Simulation summary

PBEsol run on Ag2ZnSiS2Se2 in #42 (remark: doubtful) finished: direction-averaged optical dielectric constant = 7.948, polarization-averaged long-wavelength refractive index = 2.819
r2SCAN run on AgNaCdSiS4 in #82, lattice parameters set to AgCuCdSiS4 values finished: direction-averaged optical dielectric constant = 5.120, polarization-averaged long-wavelength refractive index = 2.263, n_e − n_o = -0.083
PBEsol run on BeCdHgTe3 in Cm (remark: doubtful) finished: direction-averaged optical dielectric constant = 10.29, κ_l,avg (300 K) = 2.341 W m-1 K-1, average lattice thermal conductivity of the isotopically pure crystal at 300 K = 2.361 W m-1 K-1, polarization-averaged long-wavelength refractive index = 3.207
r²SCAN+D3(BJ) run on Mg2Zn3S5 in #160 finished: direction-averaged optical dielectric constant = 4.697, polarization-averaged long-wavelength refractive index = 2.167, n_e − n_o = -0.028
LDA run on Cs2K2AuCl3 in #123 finished: direction-averaged optical dielectric constant = 2.994, polarization-averaged long-wavelength refractive index = 1.730, n_e − n_o = 0.094
N12 run on Li2AlRhO4 in #10 finished: direction-averaged optical dielectric constant = 4.635, polarization-averaged long-wavelength refractive index = 2.153
PBEsol run on SiMoO5 in C2/c finished: direction-averaged optical dielectric constant = 5.712, polarization-averaged long-wavelength refractive index = 2.390
PBEsol run on RbK2Cu3AsP in #160 (remark: doubtful) finished: direction-averaged optical dielectric constant = 7.817, polarization-averaged long-wavelength refractive index = 2.796
r2SCAN run on Cd4Zn2S3Se3 in #156 (remark: doubtful) finished: direction-averaged optical dielectric constant = 5.942, polarization-averaged long-wavelength refractive index = 2.438
SOGGA run on BiTeF in P63mc, +1% biaxial strain in the (0001) plane finished: direction-averaged optical dielectric constant = 9.396, polarization-averaged long-wavelength refractive index = 3.065
r2SCAN run on Cs5AuS2Se in #123 finished: direction-averaged optical dielectric constant = 3.112, polarization-averaged long-wavelength refractive index = 1.764
r2SCAN run on ZrSnO4 in #88 finished: direction-averaged optical dielectric constant = 4.792, polarization-averaged long-wavelength refractive index = 2.189, n_e − n_o = -0.087
PBEsol run on Zn2Cd2STe3 in #5 (remark: doubtful) finished: direction-averaged optical dielectric constant = 8.570, polarization-averaged long-wavelength refractive index = 2.927
PBEsol run on Y2Pd2O5 in #84 finished: direction-averaged optical dielectric constant = 7.425, polarization-averaged long-wavelength refractive index = 2.725
AK13 run on Cd2MgS2Te in #119 finished: direction-averaged optical dielectric constant = 4.742, polarization-averaged long-wavelength refractive index = 2.178
PBEsol run on Sr2CaMg6N6 in P-31m finished: direction-averaged optical dielectric constant = 6.011, κ_l,avg (300 K) = 7.098 W m-1 K-1, κ_lat ⊥ c at 300 K = 7.752 W m-1 K-1, lattice thermal conductivity κ_L along c at 300 K = 5.790 W m-1 K-1, average lattice thermal conductivity of the isotopically pure crystal at 300 K = 7.180 W m-1 K-1, polarization-averaged long-wavelength refractive index = 2.452
PBEsol run on Ga2Te5 in #87, +2.4% uniaxial deformation along [001], cell otherwise fixed (remark: doubtful) finished: direction-averaged optical dielectric constant = 16.65, polarization-averaged long-wavelength refractive index = 4.080
PBEsol run on Rb2Na4Ag2S3O in #6 (remark: doubtful: it relaxed to a cell whose proportions differ from the given one's by over 8%) finished: direction-averaged optical dielectric constant = 3.685, polarization-averaged long-wavelength refractive index = 1.920
r2SCAN run on LaY3Pd4O10 in #6 finished: direction-averaged optical dielectric constant = 6.552, polarization-averaged long-wavelength refractive index = 2.560
PBEsol run on BaSrLuAsO6 in #216 finished: direction-averaged optical dielectric constant = 4.428, polarization-averaged long-wavelength refractive index = 2.104, n_e − n_o = 0.000
PBEsol run on LiAgIn2S4 in #82 (remark: doubtful) finished: direction-averaged optical dielectric constant = 6.358, polarization-averaged long-wavelength refractive index = 2.521
PBEsol run on Fr4ZnP2 in R-3m (remark: doubtful) finished: direction-averaged optical dielectric constant = 6.048, polarization-averaged long-wavelength refractive index = 2.459
r²SCAN+D4 run on Sr2BiSbO6 in C2/m finished: direction-averaged optical dielectric constant = 4.602, polarization-averaged long-wavelength refractive index = 2.145
PBEsol run on BeZn5S4Te2 in #8 (remark: doubtful) finished: direction-averaged optical dielectric constant = 7.092, polarization-averaged long-wavelength refractive index = 2.663